Computed values

With LAK ΔSCF on r2SCAN geometries, we obtain for a Ga atom (with a share of the trapped electrons; neighbours O at 1.85, 1.93 and 1.97 Å; nearest metal Zn at 2.42 Å; 1.53 Å from the defect) at an O vacancy (charge 0; the missing O was bonded to 1 Ga and 3 Zn; nearest metals Ga at 1.5 Å, Zn at 1.5 Å, Zn at 2.6 Å, Zn at 2.7 Å and Ga at 3.6 Å) in InGaZnO4 in the amorphous state (remark: not checked against measurements; a learned potential made the glass) a Ga 2p core-level binding energy shift relative to the Ga average in the defect-free film of -0.29 eV.